First-principles data

We ran DFT (PBEsol) on ordered HgSe$_{0.25}$Te$_{0.75}$ in P3m1 and found that its E$_{form}$ is -0.15 eV atom⁻¹.
We ran r2SCAN+D3(BJ) on NbS$_{2}$Br$_{2}$ in P$\bar{1}$ and found that its E$_{form}$ is -1.16 eV atom⁻¹.
We ran DFT (PBEsol) on Sn$_{2}$PtS$_{3}$Se$_{3}$ in P3m1 (remark: doubtful: it includes the strain energy of another functional's geometry) and found that its E$_{form}$ is -0.38 eV atom⁻¹.
When the Pd-In compound PdIn$_{2}$ in R$\bar{3}$m is calculated with OFR2, the E$_{form}$ is -0.24 eV atom⁻¹.
We ran DFT (PBEsol) on W$_{2}$N (tungsten nitride) in Pmmn and found that its E$_{form}$ is -0.27 eV atom⁻¹. In experiments on W2N (Fm-3m), the formation enthalpy is -0.246 eV/atom (298 K).
When InCu$_{3}$O$_{2}$ (indium copper oxide) in R$\bar{3}$m is calculated with DFT (PBEsol), the E$_{form}$ is -0.42 eV atom⁻¹.
We ran SG4 on Ba$_{2}$Ag$_{2}$Cd$_{2}$S$_{5}$ (barium silver cadmium sulfide) in C2/m and found that its E$_{form}$ is -0.99 eV atom⁻¹.
We ran DFT (r2SCAN) on trigonal HgRbCsF6 in P3m1 and found that its E$_{form}$ is -1.95 eV atom⁻¹.
We ran DFT (PBEsol) on Ga$_{5}$Al$_{2}$P$_{4}$As$_{3}$ in R3m and found that its E$_{form}$ is -0.40 eV atom⁻¹.
We ran MACE-MPA-0 (machine-learned potential) on Ti3VRh2Pt2 in Fmmm (remark: not the ground state) and found that its E$_{form}$ is -0.73 eV atom⁻¹.
We ran DFT-LDA on the V-Ag compound V$_{3}$Ag$_{2}$ in I4/mmm (remark: doubtful: it includes the strain energy of another functional's geometry) and found that its E$_{form}$ is 0.15 eV atom⁻¹.
We ran MACE-MPA-0+D3(BJ) (machine-learned potential) on Al$_{4}$GeO$_{8}$ in C2/m and found that its E$_{form}$ is -2.92 eV atom⁻¹.
We ran optB86b-vdW on YPt6B2 in P6/mmm and found that its E$_{form}$ is -0.65 eV atom⁻¹.
We ran DFT (PBEsol) on MgRuSi$_{2}$O$_{6}$ in C2/m and found that its E$_{form}$ is -1.99 eV atom⁻¹.
When Ba2SrCa in Cmmm is calculated with rSCAN (remark: doubtful: it includes the strain energy of another functional's geometry), the E$_{form}$ is 0.03 eV atom⁻¹.
We ran PET-OMAD-S (machine-learned potential) on NaCdTeI in R3m and found that its E$_{form}$ is -0.75 eV atom⁻¹.
When MgSc$_{3}$O (magnesium scandium oxide) in Pm$\bar{3}$m is calculated with hybrid DFT (HSE06), the E$_{form}$ is -1.26 eV atom⁻¹.
When Pd2SSe in P-4m2 is calculated with DFT (r2SCAN), the E$_{form}$ is -0.41 eV atom⁻¹.
We ran DFT (PBEsol) on Ag$_{2}$Ga$_{2}$Te$_{3}$S in C2 and found that its E$_{form}$ is -0.28 eV atom⁻¹.
When InAl$_{4}$NAs$_{4}$ in Imm2 is calculated with DFT (r2SCAN), the E$_{form}$ is -0.53 eV atom⁻¹.
When La2AlIn3Te6 in Cm is calculated with vdW-DF3-opt1 (remark: doubtful: it includes the strain energy of another functional's geometry), the E$_{form}$ is -0.73 eV atom⁻¹.
We ran hybrid DFT (HSE06) on YFe2Ga2C in P4/mmm and found that its E$_{form}$ is 0.03 eV atom⁻¹.
We ran WC on the La-Cu-Zn-Al compound La$_{2}$CuZnAl$_{6}$ in P4mm and found that its E$_{form}$ is -0.47 eV atom⁻¹.
When the Ru-Ag compound Ru$_{2}$Ag in P$\bar{6}$m2 is calculated with DFT-LDA (remark: doubtful: it includes the strain energy of another functional's geometry), the E$_{form}$ is 0.35 eV atom⁻¹.